Calculated properties

Compound & Symmetry & Method & Result \\
\hline
Pd2Cm2O7 & Fd-3m, cubic & r2SCAN meta-GGA & electron effective mass 0.91 m_e \\
O7 Si2 Yb1 Zr1 & C2, monoclinic & r2SCAN meta-GGA & distance to the convex hull 12 meV atom⁻¹; energy of cohesion 6.67 eV per atom; crystallographic density D_x 5.22 g/cm³; DFT+SOC formation energy -3.310 eV per atom \\
Fe2 O1 Rh1 & P3m1, trigonal & r2SCAN meta-GGA & average Bader volume of Fe 10.8 Å^3; average Bader volume of Rh 16.6 Å^3; average Bader volume of O 10.6 Å^3 \\
Ra2YO3Cl & P4/nmm & r2SCAN meta-GGA & number of 4d electrons per yttrium atom in filled states 1.4; centre of gravity of the occupied Y 4d states with respect to the top of the valence band -1.53 eV; number of 2p electrons per oxygen atom in filled states 5.2; centre of gravity of the occupied O 2p states with respect to the top of the valence band -0.88 eV; number of 3p electrons per chlorine atom in filled states 5.7; centre of gravity of the occupied Cl 3p states with respect to the top of the valence band -2.68 eV \\
MnAl & Pnma & r2SCAN meta-GGA & unscreened free-electron (Drude) plasma energy 4.76 eV; lowest unscreened intraband plasma energy over electric-field directions 3.94 eV; lowest bulk plasmon energy 17.46 eV; localised surface plasmon Q factor (−ε_1/ε_2) for 633 nm light 0.02; solar-weighted absorptance of an optically thick sample 44 %; light transmittance τ_v of a 10 nm layer 28 % \\
Co1 In1 Ni1 Zr1 & F-43m, cubic & r2SCAN meta-GGA & incompressibility 146 GPa \\
As2 Ba1 Pd2 Sr1 & P-3m1, trigonal & r2SCAN+rVV10 & V_zz at the Ba nucleus -7.80 ×10²¹ V/m²; quadrupole asymmetry parameter for barium 0.00; Ba quadrupolar coupling constant C_Q (absolute value) 44.5 MHz; highest pure quadrupole resonance frequency of barium 22.3 MHz; V_zz at the Sr nucleus -2.02 ×10²¹ V/m²; quadrupole asymmetry parameter for strontium 0.00 \\
Ba2SrThTe7 & Imm2 & r2SCAN+rVV10 & volume 37.4 Å³ per atom \\
Nb2Co2Pt & P4/mbm & r2SCAN meta-GGA & V_zz at the Nb nucleus -3.26 ×10²¹ V/m²; quadrupole asymmetry parameter for niobium 0.72; Nb quadrupolar coupling constant C_Q (absolute value) 25.2 MHz; highest pure quadrupole resonance frequency of niobium 4.02 MHz; V_zz at the Co nucleus 7.78 ×10²¹ V/m²; quadrupole asymmetry parameter for cobalt 0.12 \\
BaYS2 & R3m & r2SCAN+rVV10 & real dielectric function ε_1(633 nm) -0.24; absorptive part ε_2 of the complex permittivity for 633 nm light 1.6 \\
Au1 Ga2 Zr1 & P4/mmm, tetragonal & r2SCAN meta-GGA & enthalpy of formation -0.56 eV per atom \\
Ba1 Fe2 Se4 & I4/m, tetragonal & r2SCAN shifted to the HSE06 gap & static index of refraction (electronic only) 2.80; electronic part of the relative permittivity (ε_el) 7.86; n at 589 nm 3.50; zero-frequency electronic birefringence Δn(0) 0.254; birefringence Δn at 589 nm 0.411; E_onset (direct absorption, α = 1/μm) 2.26 eV \\